Calculated properties

compound	space group	case	functional	distance from the C atom to its nearest neighbour, Al (charge +1) [Å]	distance from the C atom to its nearest neighbour, Al (charge 0) [Å]	distance from the C atom to its nearest neighbour, Al (charge -1) [Å]	distance from the C atom to its nearest neighbour, Al (charge -2) [Å]
cubic ordered AlSb0.75As0.25	P-43m, #215	point defect C_i, ordered phase of the alloy	DD-RSH-CAM	1.95	1.92	1.98	1.94